Task: estimate the r²SCAN result for CsRu6Al4As2 (space group P4/mmm).
Answer: calculated band gap 0.0 eV